{"compound": "ScGa2YN4", "space_group": "Pmm2", "method": "PET-OMat-S (machine-learned potential)", "volume per atom [A^3/atom]": 14.1}
{"compound": "YHf2Al4", "space_group": "I4/mmm", "system": "-0.8% biaxial strain in the (001) plane", "method": "r2SCAN", "volume per atom [A^3/atom]": 19.9}